Calculated properties

When an interstitial Mo atom in α-Al2O3 (net magnetization 1 μB (q = +5), 2 μB (q = +4)) is calculated with DD-r2SCAN (remark: the same atoms are lower as another defect; an unsure charge correction; such barriers missed their lab check, and real ones can be far lower), the ΔEb for hole capture, q = +4 (classical, from potential energy curves along the configuration coordinate) is 0.00 eV and the ΔEb for h⁺ capture (Marcus), initial charge state +4 is 0.00 eV.

We ran DD-r2SCAN on F on O's site next to Hf on Si's site in α-quartz SiO2 (space group P3221) (net spin 1 μB at charge 0 and 0 μB at charge -1, in a metastable form at charge -1) (remark: it has rearranged away from the named sites; one charge is never the lowest (negative U); one vibration describes it poorly; such barriers missed their lab check, and real ones can be far lower) and found that its classical barrier for electron capture at charge state 0 (configuration-coordinate diagram) is 0.72 eV, its nonradiative electron capture barrier in the Marcus approximation, charge state 0 before capture is 0.52 eV and its ΔEb for h⁺ capture (Marcus), initial charge state -1 is 2.25 eV.

We ran HISS on Ge at a substitutional site adjacent to an interstitial F atom in diamond cubic Si (space group Fd-3m) (net magnetization 1 μB (q = 0), 0 μB (q = -1), metastable geometry for q = 0) (remark: one charge is never the lowest (negative U); the pair isn't bound at some charges; such barriers missed their lab check, and real ones can be far lower) and found that its classical barrier for electron capture at charge state 0 (configuration-coordinate diagram) is 1.00 eV.

We ran DFT-r2SCAN on C on O's site in rutile SnO2 (space group P42/mnm) (net spin 0 μB at charge +4 and 1 μB at charge +3, in a metastable form at charge +3) (remark: it has rearranged away from the named sites; one charge is never the lowest (negative U); the same atoms are lower as another defect; from an extrapolated curve; such barriers missed their lab check, and real ones can be far lower) and found that its classical barrier for electron capture at charge state +4 (configuration-coordinate diagram) is 0.01 eV, its nonradiative electron capture barrier in the Marcus approximation, charge state +4 before capture is 0.02 eV and its ΔEb for h⁺ capture (Marcus), initial charge state +3 is 0.22 eV.

When substitutional Ni on the Ti site in rutile (TiO2) (net magnetization 1 μB (q = -1), 2 μB (q = -2)) is calculated with DD-r2SCAN (remark: depends on the cell's size; such barriers missed their lab check, and real ones can be far lower), the classical barrier for electron capture at charge state -1 (configuration-coordinate diagram) is 0.48 eV and the nonradiative electron capture barrier in the Marcus approximation, charge state -1 before capture is 0.56 eV.

We ran DFT-r2SCAN on substitutional Cl on the C site adjacent to interstitial C in 4H-SiC (space group P6_3mc) (h configuration on the C sublattice, M(q = +1) = 0 μ_B, M(q = 0) = 1 μ_B, with the q = +1 state metastable) (remark: it has rearranged away from the named sites; from an extrapolated curve; such barriers missed their lab check, and real ones can be far lower) and found that its classical barrier for electron capture at charge state +1 (configuration-coordinate diagram) is 0.06 eV.

When Cl on O's site in Cu2O (space group Pn-3m) (net spin 1 μB at charge 0 and 0 μB at charge -1, in a metastable form at charge -1) is calculated with HISS (remark: it has rearranged away from the named sites; one charge is never the lowest (negative U); such barriers missed their lab check, and real ones can be far lower), the classical barrier for electron capture at charge state 0 (configuration-coordinate diagram) is 0.36 eV, the nonradiative electron capture barrier in the Marcus approximation, charge state 0 before capture is 0.26 eV and the ΔEb for h⁺ capture (Marcus), initial charge state -1 is 1.68 eV.

When substitutional Co on the Ge site in rutile GeO2 (space group P4_2/mnm) (net magnetization 0 μB (q = -1), 1 μB (q = -2), metastable geometry for q = -2) is calculated with DFT-r2SCAN (remark: a lower electronic state was found; a real capture probably passes through an excited state; one charge would lose its carrier to a band; such barriers missed their lab check, and real ones can be far lower), the classical barrier for electron capture at charge state -1 (configuration-coordinate diagram) is 0.80 eV and the ΔEb for hole capture, q = -2 (classical, from potential energy curves along the configuration coordinate) is 1.45 eV.

When substitutional Pt on the Zr site in monoclinic ZrO2 (space group P2_1/c) (net magnetization 0 μB (q = -2), 1 μB (q = -3)) is calculated with DFT-HSE06 (remark: one charge is never the lowest (negative U); the host also self-traps holes; from an extrapolated curve; such barriers missed their lab check, and real ones can be far lower), the ΔEb for hole capture, q = -3 (classical, from potential energy curves along the configuration coordinate) is 2.49 eV and the ΔEb for h⁺ capture (Marcus), initial charge state -3 is 2.36 eV.

When Al on Zn's site next to a vacancy of Zn in InGaZnO4 (space group P2/m) (with its cations ordered, net spin 1 μB at charge 0 and 0 μB at charge -1) is calculated with HISS (remark: one charge is never the lowest (negative U); the carrier changes its orbital on the way; such barriers missed their lab check, and real ones can be far lower), the classical barrier for electron capture at charge state 0 (configuration-coordinate diagram) is 0.18 eV, the nonradiative electron capture barrier in the Marcus approximation, charge state 0 before capture is 0.27 eV and the ΔEb for h⁺ capture (Marcus), initial charge state -1 is 0.00 eV.

We ran HISS on substitutional Al on the Si site adjacent to substitutional C on the Si site in β-Si3N4 (space group P6_3/m) (net magnetization 0 μB (q = -1), 1 μB (q = -2)) (remark: the pair isn't bound at some charges; such barriers missed their lab check, and real ones can be far lower) and found that its classical barrier for electron capture at charge state -1 (configuration-coordinate diagram) is 0.19 eV.

When substitutional Y on the Zr site adjacent to an interstitial H atom in ordered Hf0.5Zr0.5O2 (space group Pc) (net magnetization 0 μB (q = 0), 1 μB (q = -1)) is calculated with DFT-r2SCAN (remark: one charge is never the lowest (negative U); one charge would lose its carrier to a band; the host also self-traps holes; from an extrapolated curve; such barriers missed their lab check, and real ones can be far lower), the ΔEb for hole capture, q = -1 (classical, from potential energy curves along the configuration coordinate) is 1.98 eV.

We ran HISS on substitutional Rh on the Ga site in zinc-blende GaP (net magnetization 2 μB (q = 0), 3 μB (q = -1), metastable geometry for q = 0) (remark: from an extrapolated curve; such barriers missed their lab check, and real ones can be far lower) and found that its ΔEb for hole capture, q = -1 (classical, from potential energy curves along the configuration coordinate) is 0.70 eV.

We ran DFT-r2SCAN on substitutional Al on the Ga site adjacent to the O vacancy in beta-Ga2O3 (O site with 3 Ga neighbours at a mean 1.91 Å and Ga site with 6 O neighbours at a mean 2.00 Å, magnetic moment 1 μ_B at q = +1 and 0 μ_B at q = 0, metastable configuration at q = 0) (remark: one charge is never the lowest (negative U); the pair isn't bound at some charges; the host also self-traps holes; from an extrapolated curve; such barriers missed their lab check, and real ones can be far lower) and found that its ΔEb for hole capture, q = 0 (classical, from potential energy curves along the configuration coordinate) is 0.03 eV.

When Cu on Zn's site in wurtzite ZnO (space group P63mc) (net spin 2 μB at charge +1 and 1 μB at charge 0) is calculated with DFT-r2SCAN (remark: from an extrapolated curve; such barriers missed their lab check, and real ones can be far lower), the classical barrier for electron capture at charge state +1 (configuration-coordinate diagram) is 0.32 eV, the nonradiative electron capture barrier in the Marcus approximation, charge state +1 before capture is 0.43 eV, the ΔEb for hole capture, q = 0 (classical, from potential energy curves along the configuration coordinate) is 0.07 eV and the ΔEb for h⁺ capture (Marcus), initial charge state 0 is 0.08 eV.

When substitutional Ti on the Si site in orthorhombic Si2N2O (space group Cmc2_1) (net magnetization 1 μB (q = -1), 2 μB (q = -2)) is calculated with DFT-HSE06 (remark: one charge is never the lowest (negative U); such barriers missed their lab check, and real ones can be far lower), the classical barrier for electron capture at charge state -1 (configuration-coordinate diagram) is 0.16 eV and the nonradiative electron capture barrier in the Marcus approximation, charge state -1 before capture is 0.16 eV.

We ran DFT-r2SCAN on substitutional Cu on the Y site in cubic Y2O3 (space group Ia-3) (6-coordinate Y site, mean Y–O bond length 2.28 Å, spin-only moments 2 μB (charge +2) and 1 μB (charge +1)) (remark: the same atoms are lower as another defect; the spin is unsure; one charge would lose its carrier to a band; the host also self-traps holes; from an extrapolated curve; such barriers missed their lab check, and real ones can be far lower) and found that its ΔEb for hole capture, q = +1 (classical, from potential energy curves along the configuration coordinate) is 0.31 eV and its ΔEb for h⁺ capture (Marcus), initial charge state +1 is 0.31 eV.

When substitutional vanadium on the Mg site in B1 MgO (net magnetization 2 μB (q = +1), 3 μB (q = 0)) is calculated with DD-r2SCAN (remark: such barriers missed their lab check, and real ones can be far lower), the classical barrier for electron capture at charge state +1 (configuration-coordinate diagram) is 1.34 eV, the nonradiative electron capture barrier in the Marcus approximation, charge state +1 before capture is 1.33 eV, the ΔEb for hole capture, q = 0 (classical, from potential energy curves along the configuration coordinate) is 2.10 eV and the ΔEb for h⁺ capture (Marcus), initial charge state 0 is 1.87 eV.

When substitutional Ca on the Hf site adjacent to the O vacancy in monoclinic HfO2 (space group P2_1/c) (O site type: 3 × Hf at mean 2.08 Å, spin polarization 0 μB at q = 0 and 1 μB at q = -1, metastable minimum used for q = -1) is calculated with DFT-HSE06 (remark: the host also self-traps holes; such barriers missed their lab check, and real ones can be far lower), the ΔEb for hole capture, q = -1 (classical, from potential energy curves along the configuration coordinate) is 2.28 eV and the ΔEb for h⁺ capture (Marcus), initial charge state -1 is 1.72 eV.

We ran HISS on C on Ge's site next to S on Ge's site in diamond-cubic Ge (space group Fd-3m) (net spin 1 μB at charge +1 and 0 μB at charge 0) (remark: such barriers missed their lab check, and real ones can be far lower) and found that its classical barrier for electron capture at charge state +1 (configuration-coordinate diagram) is 0.28 eV, its nonradiative electron capture barrier in the Marcus approximation, charge state +1 before capture is 0.28 eV and its ΔEb for h⁺ capture (Marcus), initial charge state 0 is 0.19 eV.

When substitutional Ti on the B site in cubic BAs (space group F-43m) (net magnetization 0 μB (q = +1), 1 μB (q = 0), metastable geometry for q = +1) is calculated with DD-r2SCAN (remark: such barriers missed their lab check, and real ones can be far lower), the ΔEb for hole capture, q = 0 (classical, from potential energy curves along the configuration coordinate) is 0.70 eV and the ΔEb for h⁺ capture (Marcus), initial charge state 0 is 0.69 eV.